Simulation summary

## ScGaN2 (0 1 0) in Cm, no. 8, 8.4 Å slab
hybrid DFT (HSE06) results
ionization potential: 4.77 eV

## K2OsO2Cl4 in I4/mmm, (101) surface, 10.8 Å film
hybrid DFT (HSE06) results
ionization potential: 7.17 eV

## In6TeS3Se2 in Cm, no. 8, freestanding sheet, 2 monolayers
DFT (LDA) results
remark: doubtful
ionization potential: 5.92 eV

## In3Ga2As4Sb (0 1 0) in Cm, no. 8, 8.5 Å slab
DFT (LDA) results
ionization potential: 5.04 eV